Simulation summary

Q: What does DFT (r2SCAN) give for Mn₂FeB₂ (P4/mbm)?
A: The elastic constant (C11) is 414 GPa, the elastic constant (C12) is 95.6 GPa, the elastic constant (C13) is 150 GPa, the elastic constant (C33) is 362 GPa, the elastic constant (C44) is 207 GPa and the elastic constant (C66) is 163 GPa.

Task: estimate the DFT (r2SCAN) result for SrRuO₄F (C2/m).
Answer: Neel temperature 17 K, mean field temperature 48 K, Curie Weiss temperature -32 K, magnon bandwidth 24 meV, fastest magnon speed 6.9 km/s and slowest magnon speed 5.2 km/s

Q: What does DFT (r2SCAN) give for Li₃Sc₃GeS₈ (R-3m)?
A: The nearest neighbours (Ge–S) is 2.44 Å, the nearest neighbours (Sc–S) is 2.56 Å and the nearest neighbours (Li–S) is 2.63 Å.

Q: What does DFT (r2SCAN) give for Sc₅ZrCu₄ (P4/mmm)?
A: The net magnetic moment is 0.00 μB/atom.

Q: What does DFT (r2SCAN) give for Zr₂Ni₉Ga (P4/mmm)?
A: The field gradient Vzz (Zr) is 0.61 ×10²¹ V/m², the field gradient's asymmetry (Zr) is 0.00, the quadrupole coupling size (Zr) is 2.62 MHz, the highest NQR line (Zr) is 0.785 MHz, the field gradient Vzz (Ga) is -0.50 ×10²¹ V/m² and the field gradient's asymmetry (Ga) is 0.00.

Task: estimate the DFT (r2SCAN) result for La₂Rh₃PdSb₄ (P-4m2).
Answer: field gradient Vzz (La) -1.32 ×10²¹ V/m², field gradient's asymmetry (La) 0.60, quadrupole coupling size (La) 6.57 MHz, highest NQR line (La) 1.35 MHz, field gradient Vzz (Pd) 0.40 ×10²¹ V/m² and field gradient's asymmetry (Pd) 0.00

Task: estimate the DFT (r2SCAN) result for Ca₈Ir₂Ag (Cm).
Answer: formation energy -0.26 eV/atom

Q: What does DFT (r2SCAN) give for La₄NiPt₂ (C2/m)?
A: The mean Bader basin volume (La) is 28.3 Å³, the mean Bader basin volume (Ni) is 23.2 Å³ and the mean Bader basin volume (Pt) is 32.3 Å³.

Q: What does DFT (r2SCAN) give for BaPdSeO₆ (P312)?
A: The nearest neighbours (Se–O) is 1.81 Å, the nearest neighbours (Pd–O) is 2.00 Å and the nearest neighbours (Ba–O) is 2.66 Å.

Q: What does DFT (r2SCAN) give for Sr₂YPt₉ (R-3m)?
A: The interband ε2 (3 eV) is 12 and the interband ε2 (5 eV) is 5.7.

Task: estimate the DFT (r2SCAN) result for MgPdAuZn (Pmmm).
Answer: states at the Fermi level per eV per atom of its element (Pd 4d) 0.21, states at the Fermi level per eV per atom of its element (Au 5d) 0.081 and states at the Fermi level per eV per atom of its element (Zn 3d) 0.007

Q: What does r²SCAN+rVV10 give for C₁₂H₁₆OSi (P2₁)?
A: The electron density of states mass is 5.1 m_e, the effective density of conduction states at 300 K is 2.9e+20 per cm³, the distance to the next conduction band is 0.06 eV, the hole mass is 13 m_e, the hole density of states mass is 10 m_e and the effective density of valence states at 300 K is 8.5e+20 per cm³.

Q: What does r²SCAN+rVV10 give for C₃H₁₂F₃N (Pnma)?
A: The volume is 7.8 Å³/atom.

Task: estimate the r²SCAN+rVV10 result for C₁₂H₉BrClN₃O₃ (Cc).
Answer: elastic constant (C44) 4.7 GPa, elastic constant (C55) 6.9 GPa, elastic constant (C66) 3.5 GPa, elastic constant (C15) 0.6 GPa, elastic constant (C25) 0.6 GPa and elastic constant (C35) 4.3 GPa

Q: What does DFT (r2SCAN) give for BaNi₃As₃ (Pm-3n)?
A: The wavelength (dip in reflectance) is 390 nm and the reflectance (dip in reflectance) is 21 %.

Task: estimate the DFT (r2SCAN) result for MgZrCdTl (Pmmm).
Answer: mean Bader basin volume (Mg) 7.2 Å³, mean Bader basin volume (Zr) 19.4 Å³, mean Bader basin volume (Cd) 27.6 Å³ and mean Bader basin volume (Tl) 31.9 Å³